Relaxed structures from a DFT study of Mn on Al's site in GaAl7N8 (Cm)

They can include metastable forms and reference structures, such as a clean host or a free molecule. Learned potentials proposed many of the starting structures, and made any amorphous part.

A periodic cell (Al27Ga4MnN32, charge +2, net moment 2 μB), relaxed in HSE06:
64
Lattice="-5.0094 -6.2314 -5.3961 5.0094 -6.2314 5.3961 -5.0098 -6.2314 5.3975" pbc="T T T"
Al -5.018 -7.798 -2.687
Al -2.483 -9.359 -1.793
N -4.392 -9.348 -1.825
Al -2.538 -6.281 -1.794
N -4.421 -6.237 -1.799
Al -4.946 -12.453 0.009
N -1.937 -12.458 0.012
N -6.942 -12.39 0.048
N -6.99 -9.421 0.049
Ga -4.95 -9.352 0.005
N -1.879 -9.35 0.015
Al -5.008 -6.232 0.009
N -1.957 -6.224 -0.018
Ga -0.006 -6.218 -0.004
N -1.906 -3.121 -0.011
Mn -7.503 -10.907 0.906
N -4.377 -10.931 0.921
Al -2.482 -10.9 0.913
N 0.721 -10.879 0.921
N -4.401 -7.766 0.919
Al -2.494 -7.786 0.908
N 0.607 -7.811 0.926
Al -2.512 -4.671 0.893
N 0.613 -4.644 0.921
N 0.603 -1.592 0.926
N -6.938 -10.905 2.614
N -6.908 -14.024 2.707
Al -5.006 -14.014 2.699
N -1.907 -14.036 2.717
Al -4.951 -10.904 2.691
N -1.877 -10.901 2.701
Al -5.007 -7.79 2.699
N -1.905 -7.781 2.715
Al -0.006 -7.783 2.709
N -1.898 -4.668 2.693
Al 0.007 -4.672 2.697
Al 0.009 -10.903 2.754
N -4.419 -15.578 3.594
Al -2.536 -15.596 3.55
N -4.396 -12.455 3.557
Al -2.49 -12.466 3.597
N -4.427 -9.352 3.592
Al -2.513 -9.342 3.593
N 0.622 -9.341 3.561
Al 2.497 -9.295 3.608
N -4.389 -6.229 3.559
Al -2.511 -6.213 3.55
N 0.585 -6.228 3.608
Al 2.498 -6.217 3.599
Al -4.998 -15.534 5.376
N -1.907 -12.478 5.398
Al -5.007 -9.36 5.398
N -1.958 -9.33 5.393
Ga -0.008 -9.345 5.402
Ga -5.018 -6.282 5.368
Al -2.527 -13.981 6.341
Al -2.505 -10.906 6.303
N 0.604 -10.933 6.316
Al -2.529 -7.821 6.341
N 0.607 -7.754 6.314
Al 2.51 -7.798 6.307
N -1.899 -14.007 8.104
N -1.905 -10.908 8.098
Al -0.011 -10.905 8.091

A periodic cell (Al27Ga4MnN32, charge +1, net moment 3 μB), relaxed in HSE06 with forces of up to 0.12 eV/Å left:
64
Lattice="-5.0094 -6.2314 -5.3961 5.0094 -6.2314 5.3961 -5.0098 -6.2314 5.3975" pbc="T T T"
Al -5.014 -7.791 -2.692
Al -2.479 -9.352 -1.8
N -4.384 -9.349 -1.837
Al -2.526 -6.254 -1.773
N -4.422 -6.24 -1.788
N -1.947 -12.453 0.002
N -6.927 -12.428 -0.016
N -6.983 -9.373 -0.039
N -1.889 -9.354 0.007
Ga -4.986 -9.348 -0.009
Al -5.012 -6.234 0.011
N -1.96 -6.243 0.013
Ga -0.009 -6.227 0.002
N -1.907 -3.106 0.011
Al -0.001 -3.118 0.006
Mn -7.478 -10.901 0.921
N -4.406 -10.933 0.932
Al -2.497 -10.898 0.914
N 0.676 -10.872 0.928
N -4.4 -7.769 0.919
Al -2.496 -7.801 0.914
N 0.614 -7.821 0.922
Al -2.502 -4.669 0.894
N 0.617 -4.642 0.917
N 0.613 -1.583 0.923
N -6.911 -14.013 2.709
Al -5.01 -14.013 2.698
N -1.902 -14.022 2.701
Al -4.997 -10.905 2.723
N -1.885 -10.9 2.703
Al 0.014 -10.906 2.741
Al -5.01 -7.797 2.7
N -1.902 -7.79 2.709
Al -0.002 -7.786 2.704
N -1.898 -4.669 2.686
Al 0.004 -4.673 2.693
N -6.924 -10.92 2.757
Al -2.527 -15.584 3.543
N -4.42 -15.577 3.586
N -4.386 -12.462 3.563
Al -2.485 -12.466 3.599
N -4.417 -9.348 3.603
Al -2.509 -9.342 3.596
N 0.62 -9.339 3.567
Al 2.51 -9.331 3.622
N -4.391 -6.231 3.552
Al -2.502 -6.218 3.556
N 0.596 -6.228 3.598
Al 2.504 -6.227 3.588
Al -4.998 -15.556 5.378
N -1.909 -12.473 5.402
N -1.959 -9.331 5.399
Ga -0.008 -9.344 5.404
Ga -5.012 -6.253 5.377
Al 0.035 -6.224 5.391
Al -2.514 -14.008 6.317
Al -2.501 -10.907 6.302
N 0.612 -10.936 6.314
Al -2.514 -7.792 6.325
Al 2.511 -7.787 6.305
N 0.609 -7.747 6.313
N -1.903 -14.024 8.1
N -1.903 -10.908 8.095
Al -0.007 -10.904 8.089

A periodic cell (Al27Ga4MnN32, net moment 4 μB), relaxed in HSE06:
64
Lattice="-5.0094 -6.2314 -5.3961 5.0094 -6.2314 5.3961 -5.0098 -6.2314 5.3975" pbc="T T T"
Al -5.005 -7.789 -2.696
Al -2.487 -9.351 -1.803
N -4.387 -9.347 -1.836
N -4.421 -6.233 -1.795
Al -2.515 -6.246 -1.782
Al -2.488 -3.112 -1.779
N -6.987 -9.277 -0.053
N -1.945 -12.453 0
Ga -5.023 -9.345 -0.008
N -1.906 -9.349 0
Al -5.006 -6.231 0.008
N -1.96 -6.244 0.017
Ga -0.011 -6.224 0
N -1.899 -3.106 0.02
Mn -7.506 -10.887 0.907
N -4.421 -10.936 0.924
Al -2.512 -10.898 0.907
N 0.602 -10.841 0.924
N -4.405 -7.767 0.92
Al -2.507 -7.801 0.909
N 0.606 -7.807 0.923
Al -2.499 -4.672 0.905
N 0.61 -4.641 0.922
N 0.618 -1.58 0.921
N -6.908 -14.021 2.706
Al -5.007 -14.013 2.698
N -1.893 -14.014 2.692
Al -5.008 -10.913 2.722
N -1.895 -10.902 2.699
Al 0.007 -10.895 2.725
Al -5.006 -7.792 2.703
N -1.9 -7.807 2.69
Al 0 -7.789 2.704
N -1.898 -4.671 2.7
Al 0.003 -4.673 2.702
N -6.9 -10.921 2.806
N -4.425 -15.575 3.587
Al -2.523 -15.57 3.561
N -4.377 -12.467 3.567
Al -2.481 -12.464 3.6
N -4.414 -9.347 3.601
Al -2.508 -9.348 3.598
N 0.623 -9.339 3.571
N -4.383 -6.232 3.557
Al -2.48 -6.244 3.586
N 0.603 -6.23 3.592
Al 2.503 -6.23 3.592
Al -5.01 -15.548 5.385
N -1.902 -12.453 5.404
N -1.954 -9.364 5.399
Al -5.003 -9.343 5.403
Ga -0.006 -9.346 5.404
N -1.868 -6.32 5.35
Ga -5.001 -6.234 5.388
Al 0.009 -6.249 5.391
Al -2.514 -13.996 6.307
Al -2.505 -10.91 6.305
N 0.615 -10.935 6.318
Al -2.493 -7.799 6.3
N 0.625 -7.762 6.321
Al 2.516 -7.784 6.303
N -1.899 -14.02 8.101
N -1.897 -10.911 8.098
Al 0.003 -10.908 8.095

A periodic cell (Al27Ga4MnN32, charge -1, net moment 5 μB), relaxed in HSE06 with forces of up to 0.13 eV/Å left:
64
Lattice="-5.0094 -6.2314 -5.3961 5.0094 -6.2314 5.3961 -5.0098 -6.2314 5.3975" pbc="T T T"
Al -5.005 -7.785 -2.698
N -4.377 -9.349 -1.854
Al -2.488 -9.342 -1.81
N -4.421 -6.231 -1.789
Al -2.507 -6.223 -1.788
Al -2.481 -3.122 -1.785
N -6.915 -9.219 -0.079
Ga -5.014 -9.341 -0.007
N -1.93 -9.332 -0.015
Al -0.018 -9.346 0
Al -5.011 -6.232 0.01
N -1.961 -6.244 0.023
Ga -0.013 -6.236 -0.002
N -1.906 -3.101 0.025
Al -0.002 -3.11 0.003
Mn -7.514 -10.915 0.914
N -4.384 -10.936 0.923
Al -2.474 -10.898 0.909
N 0.439 -10.87 0.923
N -4.391 -7.752 0.929
Al -2.507 -7.8 0.908
N 0.615 -7.82 0.918
Al -2.495 -4.668 0.906
N 0.609 -4.643 0.915
N 0.618 -1.588 0.918
N -6.908 -14.013 2.703
Al -5.007 -14.018 2.701
N -1.893 -14.004 2.683
Al -4.998 -10.905 2.719
N -1.925 -10.901 2.728
Al -0.02 -10.904 2.706
Al -5.006 -7.79 2.704
N -1.895 -7.809 2.684
Al 0.002 -7.792 2.698
N -1.9 -4.67 2.7
Al -0.001 -4.673 2.697
N -6.848 -10.909 2.866
N -4.416 -15.575 3.596
Al -2.503 -15.561 3.584
N -4.373 -12.475 3.569
Al -2.482 -12.467 3.611
N -4.402 -9.334 3.608
Al -2.508 -9.341 3.606
N 0.62 -9.345 3.568
N -4.385 -6.231 3.556
Al -2.477 -6.247 3.592
N 0.606 -6.228 3.579
Al 2.498 -6.234 3.582
N -1.843 -6.364 5.317
N -1.905 -12.442 5.413
N -1.959 -9.366 5.409
Ga -0.01 -9.343 5.404
Al 0.009 -6.242 5.389
N 3.03 -6.239 5.38
Ga 4.991 -6.23 5.394
Al -2.494 -14.013 6.295
Al -2.504 -10.909 6.309
N 0.619 -10.935 6.318
Al -2.491 -7.785 6.292
N 0.625 -7.764 6.326
Al 2.509 -7.785 6.303
N -1.898 -14.019 8.1
N -1.892 -10.908 8.1
Al 0.01 -10.903 8.1

A periodic cell (Al27Ga4MnN32, charge +4), relaxed in HSE06 with forces of up to 0.12 eV/Å left:
64
Lattice="-5.0094 -6.2314 -5.3961 5.0094 -6.2314 5.3961 -5.0098 -6.2314 5.3975" pbc="T T T"
Al -5.029 -7.797 -2.683
Al -2.483 -9.367 -1.798
N -4.4 -9.346 -1.825
Al -2.552 -6.325 -1.771
N -4.418 -6.24 -1.798
N -1.936 -12.46 0.012
Al -4.893 -12.447 0.009
Ga -4.861 -9.351 0.004
N -1.879 -9.349 0.015
N -1.954 -6.224 -0.016
Ga -0.007 -6.207 -0.007
N -1.906 -3.121 -0.01
N -6.984 -12.31 0.093
N -7.028 -9.51 0.101
Mn -7.519 -10.898 0.911
N -4.358 -10.928 0.918
Al -2.463 -10.901 0.917
N 0.822 -10.879 0.924
N -4.405 -7.765 0.92
Al -2.491 -7.781 0.914
N 0.612 -7.818 0.926
Al -2.52 -4.67 0.885
N 0.615 -4.648 0.924
N 0.603 -1.591 0.931
N -6.975 -10.904 2.52
N -6.903 -14.027 2.706
Al -5.004 -14.005 2.693
N -1.913 -14.038 2.721
Al -4.89 -10.902 2.685
N -1.878 -10.9 2.704
Al -5.004 -7.797 2.696
N -1.906 -7.777 2.717
Al -0.012 -7.786 2.712
N -1.893 -4.67 2.691
Al 0.009 -4.673 2.696
Al -0.014 -10.907 2.816
Al -2.548 -15.602 3.503
Al -2.52 -6.208 3.515
N -4.415 -15.578 3.594
N -4.405 -12.452 3.556
Al -2.495 -12.471 3.6
N -4.435 -9.354 3.591
Al -2.514 -9.334 3.596
N 0.627 -9.344 3.558
Al 2.485 -9.252 3.631
N -4.385 -6.226 3.562
N 0.577 -6.231 3.609
Al 2.494 -6.205 3.596
Al -5.022 -15.489 5.343
Ga -5.048 -6.352 5.328
N -1.906 -12.481 5.395
Al -0.001 -12.46 5.414
Al -5.01 -9.375 5.395
N -1.957 -9.324 5.389
Ga -0.011 -9.348 5.41
Al -2.506 -10.903 6.299
N 0.6 -10.932 6.318
N 0.599 -7.751 6.309
Al 2.504 -7.8 6.312
Al -2.536 -13.939 6.364
Al -2.54 -7.853 6.361
N -1.892 -14.002 8.104
N -1.908 -10.907 8.094
Al -0.018 -10.905 8.087

A periodic cell (Al27Ga4MnN32, charge -2, net moment 4 μB), relaxed in HSE06:
64
Lattice="-5.0094 -6.2314 -5.3961 5.0094 -6.2314 5.3961 -5.0098 -6.2314 5.3975" pbc="T T T"
Al -5.013 -7.786 -2.693
Al -2.54 -6.212 -1.935
N -4.381 -9.353 -1.849
Al -2.487 -9.354 -1.802
Al -7.505 -9.348 -1.79
N -4.468 -6.236 -1.766
Al -2.479 -3.102 -1.777
N -6.933 -9.251 -0.057
Ga -0.006 -12.461 0.013
Ga -5.041 -9.357 0.002
N -1.929 -9.335 -0.013
Al -0.012 -9.338 -0.006
N -1.984 -6.242 -0.032
Ga -0.039 -6.234 -0.023
N -1.909 -3.095 0.03
Al -0.003 -3.118 -0.004
N -4.368 -10.935 0.922
Al -2.461 -10.894 0.915
N 0.391 -10.854 0.921
N -4.401 -7.759 0.931
Al -2.516 -7.79 0.875
N 0.608 -7.81 0.909
Al -2.505 -4.676 0.875
N 0.601 -4.65 0.907
N 0.575 -1.608 0.918
Mn -7.555 -11.105 1.025
N -6.858 -14.071 2.735
Al -4.986 -14.026 2.707
N -1.898 -14.011 2.696
Al -4.97 -10.894 2.721
N -1.927 -10.892 2.743
Al -0.018 -10.909 2.708
Al -5.001 -7.789 2.706
N -1.891 -7.808 2.651
Al 0.004 -7.792 2.688
N -1.896 -4.668 2.671
Al 0.001 -4.672 2.689
N -6.789 -10.849 2.913
N -4.4 -15.586 3.597
N -4.357 -12.475 3.567
Al -2.474 -12.465 3.623
N -4.383 -9.319 3.611
Al -2.497 -9.319 3.623
N 0.617 -9.341 3.571
N -4.379 -6.231 3.56
Al -2.467 -6.244 3.563
N 0.625 -6.228 3.56
Al 2.509 -6.231 3.582
N -1.782 -6.38 5.238
Al -0.008 -12.464 5.419
N -1.911 -12.438 5.43
N -1.973 -9.325 5.433
Ga -0.032 -9.326 5.41
Al 0.039 -6.239 5.376
N 3.033 -6.24 5.383
Al -2.499 -14.03 6.293
Al -2.51 -10.887 6.308
N 0.607 -10.926 6.32
N 0.637 -7.763 6.327
Al 2.516 -7.784 6.312
Al -2.524 -7.66 6.353
N -1.893 -14.009 8.101
N -1.888 -10.913 8.1
Al 0.014 -10.904 8.104

A periodic cell (Al27Ga4MnN32, charge -4, net moment 2 μB), relaxed in HSE06:
64
Lattice="-5.0094 -6.2314 -5.3961 5.0094 -6.2314 5.3961 -5.0098 -6.2314 5.3975" pbc="T T T"
Al -5.027 -7.806 -2.697
Al -2.594 -6.147 -2.007
Al -2.563 -3.198 -1.993
N -4.373 -9.368 -1.867
Al -7.503 -9.355 -1.812
Al -2.489 -9.336 -1.812
N -4.555 -6.315 -1.703
N -6.9 -9.272 -0.109
N -2.008 -6.231 -0.054
Ga -0.057 -6.222 -0.056
Al -4.996 -12.444 -0.005
Ga -5.027 -9.379 0
N -1.932 -9.306 -0.028
Al -0.02 -9.317 -0.022
N -1.943 -3.113 -0.04
N 0.282 -10.869 0.827
Al -2.523 -4.668 0.837
N -4.278 -10.934 0.893
Al -2.361 -10.897 0.916
N -4.397 -7.782 0.947
Al -2.52 -7.771 0.869
N 0.562 -7.789 0.905
N 0.581 -4.647 0.895
N 0.56 -1.623 0.906
Mn -7.748 -10.905 1.335
N -1.903 -7.779 2.65
N -1.905 -4.67 2.644
N -6.858 -14.054 2.733
Al -4.984 -13.997 2.715
N -1.902 -14.039 2.655
Al -4.799 -10.907 2.708
Al 0.162 -10.905 2.696
Al -4.986 -7.805 2.718
Al -0.018 -7.777 2.698
Al -0.01 -4.671 2.674
N -1.878 -10.897 2.756
N -6.551 -10.91 2.93
N -4.365 -6.231 3.545
N -4.401 -15.576 3.581
N -4.271 -12.5 3.583
Al -2.391 -12.487 3.641
N -4.307 -9.307 3.616
Al -2.427 -9.318 3.637
Al -2.462 -6.225 3.591
N 0.615 -6.208 3.559
Al 2.504 -6.237 3.585
N 0.505 -9.268 3.659
N -1.806 -6.329 5.275
Al -5.045 -9.361 5.351
Ga -5.019 -6.259 5.377
N 3.033 -6.26 5.37
N -1.941 -12.482 5.484
Al -0.052 -12.498 5.459
N -2 -9.321 5.477
Ga -0.068 -9.306 5.459
Al -2.53 -10.906 6.314
N 0.587 -10.934 6.33
Al 2.502 -7.81 6.268
N 0.627 -7.737 6.345
Al -2.541 -14.169 6.362
Al -2.542 -7.615 6.364
N -1.853 -13.98 8.131
N -1.894 -10.906 8.11
Al 0.007 -10.906 8.112

A periodic cell (Al27Ga4MnN32, charge -3, net moment 3 μB), relaxed in HSE06 with forces of up to 0.14 eV/Å left:
64
Lattice="-5.0094 -6.2314 -5.3961 5.0094 -6.2314 5.3961 -5.0098 -6.2314 5.3975" pbc="T T T"
Al -5.023 -7.801 -2.69
Al -2.576 -6.172 -1.984
N -4.389 -9.367 -1.853
Al -7.509 -9.351 -1.785
Al -2.499 -9.343 -1.809
Al -2.497 -3.159 -1.821
N -4.513 -6.292 -1.724
N -6.938 -9.253 -0.055
Al -4.996 -12.451 -0.007
Ga -5.047 -9.375 0.011
N -1.942 -9.307 -0.028
N -1.994 -6.233 -0.04
Ga -0.047 -6.232 -0.041
N -1.918 -3.104 0.013
N 0.282 -10.865 0.811
N -4.307 -10.935 0.908
Al -2.379 -10.896 0.911
N -4.407 -7.773 0.94
Al -2.525 -7.777 0.873
N 0.596 -7.813 0.908
Al -2.512 -4.676 0.87
N 0.592 -4.653 0.905
N 0.567 -1.618 0.915
Mn -7.706 -11.019 1.237
N -6.861 -14.062 2.733
Al -4.987 -14.01 2.706
N -1.902 -14.029 2.683
Al -4.859 -10.902 2.713
N -1.873 -10.892 2.746
Al 0.141 -10.918 2.662
Al -5.001 -7.81 2.706
N -1.892 -7.792 2.652
Al -0.005 -7.786 2.694
N -1.906 -4.669 2.67
Al -0.011 -4.675 2.685
N -6.636 -10.859 2.937
N -4.379 -6.244 3.534
N -4.403 -15.577 3.576
N -4.303 -12.492 3.577
Al -2.417 -12.465 3.621
N -4.335 -9.312 3.617
Al -2.45 -9.323 3.623
N 0.594 -9.3 3.61
Al -2.468 -6.237 3.589
N 0.609 -6.219 3.562
Al 2.493 -6.244 3.58
N -1.812 -6.336 5.276
Al -5.045 -15.552 5.356
Al -0.023 -12.478 5.438
Al -5.018 -9.358 5.378
Ga -0.047 -9.313 5.424
Ga -5.028 -6.26 5.368
N 3.024 -6.266 5.367
N -1.92 -12.441 5.452
N -1.982 -9.32 5.45
Al -2.509 -14.041 6.296
Al -2.519 -10.886 6.312
N 0.599 -10.926 6.323
Al 2.503 -7.795 6.3
N 0.627 -7.747 6.333
Al -2.534 -7.632 6.36
N -1.897 -14.021 8.101
N -1.897 -10.915 8.106
Al 0.007 -10.905 8.106

A periodic cell (Al27Ga4MnN32, charge +3, net moment 1 μB), relaxed in HSE06:
64
Lattice="-5.0094 -6.2314 -5.3961 5.0094 -6.2314 5.3961 -5.0098 -6.2314 5.3975" pbc="T T T"
Al -5.016 -7.799 -2.69
Al -2.481 -9.353 -1.791
N -4.398 -9.348 -1.824
Al -2.533 -6.277 -1.805
N -4.42 -6.238 -1.8
Al -4.948 -12.45 0.01
N -1.939 -12.458 0.011
N -6.942 -12.393 0.047
N -6.995 -9.416 0.047
Ga -4.95 -9.354 0.006
N -1.885 -9.351 0.015
Al -5 -6.242 0.001
N -1.97 -6.217 -0.012
N -1.904 -3.119 -0.011
Mn -7.504 -10.906 0.905
N -4.383 -10.931 0.921
Al -2.489 -10.902 0.909
N 0.719 -10.879 0.922
N -4.402 -7.765 0.918
Al -2.49 -7.796 0.915
N 0.601 -7.81 0.924
Al -2.495 -4.653 0.901
N 0.603 -4.646 0.919
N 0.606 -1.59 0.926
N -6.943 -10.905 2.616
N -6.909 -14.022 2.708
Al -5.003 -14.021 2.698
N -1.912 -14.034 2.717
Al -4.951 -10.9 2.689
N -1.882 -10.903 2.697
Al 0.008 -10.904 2.749
Al -5.003 -7.785 2.699
N -1.905 -7.782 2.717
Al -0.005 -7.782 2.71
N -1.903 -4.668 2.695
Al 0.013 -4.672 2.708
N -4.423 -15.582 3.598
Al -2.534 -15.591 3.555
N -4.407 -12.457 3.561
Al -2.484 -12.463 3.592
N -4.427 -9.35 3.592
Al -2.509 -9.345 3.583
N 0.618 -9.342 3.562
Al 2.501 -9.296 3.607
N -4.393 -6.226 3.564
Al -2.511 -6.218 3.556
N 0.582 -6.229 3.607
Al 2.5 -6.224 3.603
Al -5.004 -15.54 5.38
Ga -4.994 -12.455 5.393
N -1.907 -12.48 5.395
Al -5.001 -9.346 5.392
N -1.966 -9.34 5.395
Ga 0.006 -9.34 5.394
Ga -5.02 -6.278 5.372
Al -2.521 -13.984 6.341
Al -2.489 -10.917 6.303
N 0.595 -10.936 6.313
Al -2.526 -7.816 6.343
N 0.603 -7.759 6.313
Al 2.512 -7.791 6.306
N -1.9 -14.009 8.104
N -1.914 -10.908 8.097
Al -0.004 -10.907 8.1

A periodic cell (Al27Ga4MnN32, charge +4, net moment 2 μB), relaxed in HSE06 with forces of up to 0.14 eV/Å left:
64
Lattice="-5.0094 -6.2314 -5.3961 5.0094 -6.2314 5.3961 -5.0098 -6.2314 5.3975" pbc="T T T"
Al -5.021 -7.793 -2.682
Al -2.485 -9.355 -1.789
N -4.403 -9.348 -1.827
Al -2.539 -6.287 -1.797
N -4.417 -6.239 -1.794
N -1.936 -12.459 0.01
Al -4.933 -12.443 0.006
Ga -4.919 -9.357 0.003
N -1.883 -9.351 0.013
Al -5.009 -6.247 0.003
N -1.967 -6.22 -0.013
N -1.913 -3.122 -0.016
N -6.961 -12.368 0.066
N -7.016 -9.442 0.072
Mn -7.506 -10.908 0.911
N -4.37 -10.93 0.92
Al -2.477 -10.899 0.916
N 0.752 -10.879 0.931
N -4.404 -7.77 0.917
Al -2.489 -7.794 0.915
N 0.607 -7.819 0.93
Al -2.502 -4.66 0.89
N 0.603 -4.642 0.919
N 0.607 -1.588 0.93
N -6.934 -10.904 2.585
N -6.904 -14.025 2.711
Al -5 -14.011 2.697
N -1.913 -14.035 2.715
Al -4.935 -10.901 2.685
N -1.879 -10.903 2.702
Al -5.002 -7.796 2.697
N -1.908 -7.779 2.718
Al -0.008 -7.782 2.718
N -1.908 -4.669 2.686
Al 0.008 -4.673 2.705
Al 0.004 -10.907 2.774
Al -2.528 -15.594 3.537
Al -2.508 -6.213 3.542
N -4.413 -15.583 3.594
N -4.399 -12.455 3.561
Al -2.482 -12.467 3.597
N -4.422 -9.352 3.595
Al -2.504 -9.343 3.583
N 0.613 -9.341 3.57
Al 2.491 -9.285 3.611
N -4.389 -6.225 3.558
N 0.58 -6.226 3.607
Al 2.497 -6.221 3.602
Ga -5.028 -6.301 5.35
Al -5.017 -15.524 5.357
Ga -5.005 -12.452 5.383
N -1.911 -12.481 5.4
Al -5.009 -9.352 5.385
N -1.976 -9.335 5.402
Ga 0.003 -9.336 5.401
Al -2.519 -13.975 6.348
Al -2.491 -10.921 6.302
N 0.585 -10.935 6.312
N 0.599 -7.75 6.31
Al 2.516 -7.796 6.306
Al -2.522 -7.812 6.352
N -1.898 -14.009 8.105
N -1.919 -10.907 8.096
Al -0.011 -10.905 8.096

A periodic cell (Al27Ga4MnN32, charge +4), relaxed in DD-RSH-CAM with forces of up to 0.24 eV/Å left:
64
Lattice="-5.0094 -6.2314 -5.3961 5.0094 -6.2314 5.3961 -5.0098 -6.2314 5.3975" pbc="T T T"
Al -5.03 -7.801 -2.682
Al -2.482 -9.369 -1.798
N -4.398 -9.347 -1.827
Al -2.559 -6.333 -1.77
N -4.421 -6.243 -1.796
N -1.932 -12.46 0.012
Al -4.881 -12.442 0.011
Ga -4.847 -9.355 0.006
N -1.874 -9.349 0.016
N -1.957 -6.224 -0.02
N -1.909 -3.121 -0.014
N -6.989 -12.293 0.103
N -7.031 -9.527 0.11
Mn -7.527 -10.895 0.91
N -4.345 -10.93 0.92
Al -2.453 -10.903 0.919
N 0.837 -10.879 0.928
N -4.404 -7.766 0.922
Al -2.49 -7.78 0.914
N 0.61 -7.816 0.928
Al -2.524 -4.672 0.879
N 0.612 -4.646 0.926
N 0.601 -1.597 0.933
N -6.978 -10.904 2.499
N -6.904 -14.029 2.706
Al -5.005 -14 2.69
N -1.913 -14.042 2.722
Al -4.879 -10.903 2.681
N -1.874 -10.9 2.709
Al -5.006 -7.799 2.694
N -1.906 -7.773 2.719
Al -0.013 -7.785 2.713
N -1.896 -4.669 2.685
Al 0.007 -4.672 2.696
Al -0.012 -10.906 2.826
Al -2.555 -15.606 3.496
Al -2.525 -6.203 3.508
N -4.418 -15.576 3.59
N -4.403 -12.451 3.553
Al -2.494 -12.474 3.601
N -4.435 -9.355 3.589
Al -2.513 -9.331 3.599
N 0.626 -9.341 3.56
Al 2.48 -9.245 3.63
N -4.386 -6.228 3.556
N 0.577 -6.23 3.609
Al 2.494 -6.203 3.598
Al -5.018 -15.48 5.34
Ga -5.043 -6.361 5.323
N -1.908 -12.482 5.398
Al -0.002 -12.463 5.418
Ga -5.016 -12.436 5.388
Al -5.011 -9.378 5.394
N -1.96 -9.322 5.392
Ga -0.011 -9.345 5.412
Al -2.511 -10.902 6.3
N 0.598 -10.933 6.319
Al 2.504 -7.799 6.312
N 0.6 -7.748 6.31
Al -2.543 -13.937 6.369
Al -2.547 -7.857 6.366
N -1.894 -14 8.104
N -1.908 -10.907 8.093
Al -0.02 -10.907 8.086

A periodic cell (Al27Ga4MnN32, charge +4), relaxed in DD-RSH-CAM with forces of up to 0.15 eV/Å left:
64
Lattice="-5.0094 -6.2314 -5.3961 5.0094 -6.2314 5.3961 -5.0098 -6.2314 5.3975" pbc="T T T"
Al -5.031 -7.791 -2.695
N -4.385 -9.347 -1.852
Al -2.454 -9.359 -1.824
Al -2.552 -6.292 -1.787
N -4.422 -6.246 -1.793
N -1.945 -12.457 0.009
N -7.158 -9.368 0.021
Ga -4.672 -9.325 -0.006
N -1.924 -9.342 0.014
Al -0.022 -9.322 -0.02
N -1.933 -6.212 -0.004
N -1.917 -3.117 -0.009
Mn -7.511 -10.958 0.934
N -4.402 -10.93 0.919
Al -2.463 -10.919 0.929
N 0.625 -10.887 0.93
Al -2.471 -7.769 0.94
N 0.614 -7.805 0.931
N -4.389 -7.738 0.93
Al -2.522 -4.658 0.892
N 0.602 -1.616 0.928
N 0.641 -4.579 0.963
N -6.906 -14.021 2.708
Al -5.008 -14.014 2.678
N -1.91 -14.032 2.705
N -6.919 -10.907 2.698
Al -4.947 -10.886 2.695
N -1.89 -10.901 2.71
Al -5.011 -7.784 2.708
N -1.897 -7.782 2.72
Al -0.009 -7.786 2.733
N -1.905 -4.676 2.689
Al -0.008 -10.904 2.775
Al -0.024 -4.684 2.75
Al -2.551 -15.59 3.478
N -4.384 -12.445 3.545
Al -2.527 -6.224 3.538
N -4.428 -15.573 3.605
Al -2.475 -12.467 3.591
N -4.423 -9.344 3.586
Al -2.512 -9.342 3.597
N 0.615 -9.34 3.562
Al 2.48 -9.28 3.619
N -4.393 -6.231 3.559
N 0.591 -6.228 3.605
Al 2.502 -6.212 3.605
Ga -5.037 -12.545 5.308
N -1.903 -12.475 5.393
Al 0.004 -12.452 5.4
Al -5.049 -9.324 5.35
N -1.958 -9.343 5.393
Ga 0.002 -9.345 5.403
Ga -5.028 -6.292 5.362
N -1.911 -6.241 5.405
Al 0.075 -6.234 5.397
Al -2.427 -10.916 6.298
N 0.605 -10.934 6.318
Al -2.536 -7.855 6.346
N 0.611 -7.751 6.313
Al 2.507 -7.788 6.301
Al -2.516 -13.921 6.381
N -1.898 -14.001 8.116
N -1.897 -10.91 8.095
Al -0.002 -10.917 8.091

A periodic cell (Al27Ga4MnN32, charge +3, net moment 1 μB), relaxed in DD-RSH-CAM with forces of up to 0.30 eV/Å left:
64
Lattice="-5.0094 -6.2314 -5.3961 5.0094 -6.2314 5.3961 -5.0098 -6.2314 5.3975" pbc="T T T"
Al -5.016 -7.803 -2.693
Al -2.481 -9.358 -1.801
N -4.38 -9.349 -1.833
Al -2.544 -6.282 -1.842
N -4.42 -6.237 -1.792
Al -4.931 -12.464 0.006
N -1.944 -12.458 0.003
N -1.888 -9.356 0.008
N -6.959 -9.325 0.001
Ga -4.936 -9.347 -0.005
N -2.039 -6.22 -0.005
N -1.907 -3.108 -0.005
Al -0.006 -3.11 -0.005
Mn -7.487 -10.906 0.895
N -4.39 -10.933 0.923
Al -2.483 -10.909 0.91
N 0.638 -10.876 0.921
N -4.382 -7.755 0.918
Al -2.487 -7.842 0.943
N 0.586 -7.815 0.927
Al -2.508 -4.612 0.927
N 0.579 -4.639 0.924
N 0.604 -1.594 0.927
N -6.91 -14.026 2.699
Al -5.014 -14.027 2.689
N -1.904 -14.026 2.711
N -6.908 -10.902 2.704
Al -4.948 -10.889 2.696
N -1.893 -10.906 2.705
Al -5.006 -7.79 2.703
N -1.9 -7.791 2.72
Al -0.006 -7.783 2.724
N -1.903 -4.663 2.704
Al -0.001 -4.673 2.718
Al -0.003 -10.898 2.755
Al -2.541 -15.58 3.544
Al -2.518 -6.222 3.539
N -4.42 -15.58 3.59
N -4.413 -12.459 3.559
Al -2.476 -12.469 3.592
N -4.419 -9.346 3.598
Al -2.512 -9.347 3.606
N 0.618 -9.341 3.563
Al 2.491 -9.288 3.619
N -4.39 -6.23 3.554
N 0.597 -6.228 3.605
Al 2.504 -6.219 3.591
Al -5.012 -15.544 5.364
Ga -4.886 -12.452 5.399
N -1.922 -12.471 5.4
Al -0.005 -12.466 5.406
N -1.959 -9.349 5.401
Ga -0.005 -9.341 5.403
Ga -5.02 -6.283 5.366
N -1.897 -6.248 5.393
Al -2.521 -13.977 6.347
Al -2.499 -10.903 6.309
N 0.608 -10.946 6.31
Al -2.534 -7.838 6.333
N 0.618 -7.755 6.32
Al 2.511 -7.785 6.307
N -1.899 -14.011 8.1
N -1.908 -10.907 8.09
Al -0.01 -10.91 8.096
